First-principles data

OFR2 run on Rb2 Sn1 Te4 Zn1 (I-42m, #121) finished: direction-averaged hole mass m_h (harmonic mean) = 0.710 mₑ
DFT (PBEsol) run on Cl6 Fr1 Rb1 Ti1 (F-43m, #216) (remark: doubtful) finished: direction-averaged hole mass m_h (harmonic mean) = 1.933 mₑ